Calculated properties

## Ti4InC2Sb [P-6m2, No. 187]
GGA-PBE results
cell volume per atom: 15.2 Å³ per atom

## ordered In0.5Al0.5P [Cm, No. 8]
MACE-MPA-0 (machine-learned potential) results
cell volume per atom: 23.6 Å³ per atom